Simulation summary

CuZn2Al (Pmmn) by PBEsol → lowest optical-branch frequency at the BZ center (negative for an imaginary mode) 60.93 1/cm
TiGe (P6_3/mmc) by AM05 → lowest optical-branch frequency at the BZ center (negative for an imaginary mode) 155.2 1/cm
Sn3AlC3N (Pm) by HSE06 → lowest optical-branch frequency at the BZ center (negative for an imaginary mode) 104.3 1/cm
VNbTa2N4 (Pmm2) by PBEsol → lowest optical-branch frequency at the BZ center (negative for an imaginary mode) 188.4 1/cm